Computed values

| formula | space group | system | method | remark | result |
|---|---|---|---|---|---|
| BiY6Mg5 | No. 71 | neutral vacant yttrium site (next to 1 Bi, 7 Mg and 6 Y), supercell of 24 atoms | r2SCAN+SOC | - | DOS within ~0.4 eV of EF 0.839 states/eV per atom |
| NbZr3C2N2 | No. 166 | - | DFT-PBEsol | - | DOS within ~0.4 eV of EF 0.307 states/eV per atom |
| W7Mo5 | Cmmm | neutral Mo-on-W antisite (site 2 of 3), 24-atom cell | DFT-PBEsol | - | DOS within ~0.4 eV of EF 0.570 states/eV per atom |
| 4Hc-TaSe2 | - | tungsten at the tantalum position (site 1 of 2), 1 in every 12 substituted | HSE12 | - | DOS within ~0.4 eV of EF 0.493 states/eV per atom |
| Fe2MnScC | No. 123 | - | DFT-r2SCAN | - | DOS within ~0.4 eV of EF 0.630 states/eV per atom; spin polarisation in the vicinity of the Fermi level -27.28 %; largest single-site spin moment (m_max) 3.033 Bohr magnetons |
| InPt2Np2 | No. 127 | - | TM | not the ground state | DOS within ~0.4 eV of EF 1.501 states/eV per atom; spin polarisation in the vicinity of the Fermi level 58.24 %; largest single-site spin moment (m_max) 3.513 Bohr magnetons |
| WC-type HfS | - | - | DFT-PBEsol | - | DOS within ~0.4 eV of EF 0.112 states/eV per atom |
| BiSn3Cu4 | No. 25 | antimony at the tin position (site 3 of 3), 8.33% Sb-doped | DFT-PBEsol | - | DOS within ~0.4 eV of EF 0.360 states/eV per atom |
| rock-salt InAs | No. 225 | selenium at the arsenic position, 1 in every 16 substituted | MS-PBEl | doubtful | DOS within ~0.4 eV of EF 0.521 states/eV per atom |
| YRuGa | P-6m2 | neutral Y vacancy, 36-atom cell | DFT-PBEsol | - | DOS within ~0.4 eV of EF 0.640 states/eV per atom |
| Al2WV3C2 | No. 156 | molybdenum at the vanadium position (site 3 of 3), 1 in every 12 substituted | HSE12 | - | DOS within ~0.4 eV of EF 0.376 states/eV per atom |
| ScGe2BiTe5 | No. 160 | aluminum at the germanium position (site 1 of 2), 12.5% Al-doped | DFT-r2SCAN | - | DOS within ~0.4 eV of EF 0.345 states/eV per atom |
| HfZr3WC5 | R3m | - | DFT-PBEsol | - | DOS within ~0.4 eV of EF 0.241 states/eV per atom |
| CrV2Ti2C5 | No. 160 | neutral antisite vanadium on the chromium sublattice, supercell of 40 atoms | DFT-r2SCAN | - | DOS within ~0.4 eV of EF 0.380 states/eV per atom; spin polarisation in the vicinity of the Fermi level 9.87 %; cell spin magnetic moment 6.068 Bohr magnetons; largest single-site spin moment (m_max) 1.947 Bohr magnetons |
| YPb3 | Pm-3m | Ca substituting for Y, 12.5% Ca | revTPSS | doubtful | DOS within ~0.4 eV of EF 0.550 states/eV per atom |
| PdNiCuIn2 | P3m1 | Ag substituting for Pd (next to 4 Cu, 4 In and 3 Ni), 25% Ag | DFT-PBEsol | - | DOS within ~0.4 eV of EF 0.472 states/eV per atom |
| Nb4AlB | P4/mcc | neutral B-on-Al antisite, 24-atom cell | OFR2 | - | DOS within ~0.4 eV of EF 0.580 states/eV per atom |
| CuGeAsTe | No. 160 | - | r2SCAN+SOC | - | DOS within ~0.4 eV of EF 0.266 states/eV per atom |
| RhCuLi2O4 | No. 10 | neutral vacant lithium site (6-fold site), supercell of 32 atoms | DFT-PBEsol | - | DOS within ~0.4 eV of EF 0.506 states/eV per atom; spin polarisation in the vicinity of the Fermi level -8.30 %; cell spin magnetic moment 2.663 Bohr magnetons; largest single-site spin moment (m_max) 0.403 Bohr magnetons |
| Hf2Si | No. 140 | lutetium at the hafnium position, 1 in every 16 substituted | r2SCAN+rVV10 | - | DOS within ~0.4 eV of EF 0.461 states/eV per atom |
| AlAu3Pd4 | No. 139 | - | r2SCAN+SOC | - | DOS within ~0.4 eV of EF 0.300 states/eV per atom |
| ordered Hf0.5Ti0.5Ag | No. 99 | niobium at the hafnium position, 1 in every 8 substituted | DFT-r2SCAN | - | DOS within ~0.4 eV of EF 0.550 states/eV per atom |
| Al6AuPd5 | No. 10 | neutral vacant palladium site (site 2 of 3), supercell of 24 atoms | DFT-r2SCAN | - | DOS within ~0.4 eV of EF 0.269 states/eV per atom |
| MgCa5 | No. 189 | neutral vacant magnesium site, supercell of 36 atoms | DFT-HSE06 | - | DOS within ~0.4 eV of EF 0.859 states/eV per atom |